Calculated properties

At the r2SCAN level, a Cr atom occupying a Mo lattice site in orthorhombic ordered W0.5Mo0.5Pt (#25) (1/8 substitution) shows a substitution energy of 0.67 eV. At the HSE06@PBE level, a (100) slab of orthorhombic strontium bromide (SrBr2) (#62) (thickness t = 17.3 Å) shows an electron affinity of 2.08 eV.